Within HSE12s, Al1 Ga2 In2 Sb5 in I4̄m2, No. 119 is found to have a calculated band gap of 0.80 eV.
Hf3 Ir2 Mn1 (110) in P4/mmm, No. 123 (film 4.6 angstroms in thickness) was studied in r2SCAN meta-GGA, where its work function equals 4.10 eV.
Within r2SCAN meta-GGA, ordered MgS₀.₈Te₀.₂ in I4/m, No. 87 is found to have a volume of 19.3 Å³/atom.
InAl2As2Sb in I-4m2 was studied in r2SCAN+D4+SOC, where its mean electron effective mass equals 0.12 m_e.